Calculated properties

## amorphous InGaZnO4 of low density (5.24 g/cm³), In atom (with a share of the trapped electrons; neighbours O at 2.16, 2.19, 2.35 and 2.44 Å; nearest metal In at 2.97 Å; 4.5 Å from the defect) at interstitial H (charge -1; as a hydroxyl; nearest metals Zn at 2.5 Å, In at 2.7 Å, Zn at 2.7 Å, Ga at 3.0 Å and Zn at 3.2 Å)
DFT (r2SCAN) results
remark: not checked against measurements; a learned potential made the glass; metals trap two of the electrons, and in HSE06 such forms are almost never as stable as charge +1; includes a lasting rearrangement of the glass; without the cell's charged background, about 0.2 eV higher per unit of positive charge; with the core hole its sign may differ
ΔEB(In 1s, initial state) with respect to the pristine-film In average: -0.04 eV
In 1s binding energy shift without final-state effects, relative to the same atom in the absence of the defect: -0.07 eV